First-principles data

1. ordered WS$_{1.5}$Se$_{0.5}$ (Cm, #8), isolated sheet, 3 layers: MACE-MPA-0+D3(BJ) (machine-learned potential) energy of cleavage 0.5 J/m²
2. In$_{2}$GaSb$_{3}$ (Imm2, #44): r²SCAN volume per atom 33 A^3/atom
3. ordered Ge$_{1.5}$Si$_{1.5}$N$_{4}$ (R$\bar{3}$m, #166), neutral germanium on the silicon site (6-fold site), 28-atom cell: GLLB-SC calculated maximum bandgap in the neighbourhood of the Fermi energy 3.391 eV, calculated energy separation between the highest filled and lowest empty states 3.391 eV
4. ordered Hf$_{0.5}$Zr$_{0.5}$O$_{2}$ (P$\bar{4}$m2, #115), neutral hafnium vacancy, 24-atom cell: PW91 total spin moment per cell 4 Bohr magnetons, maximum local spin moment 0.725 Bohr magnetons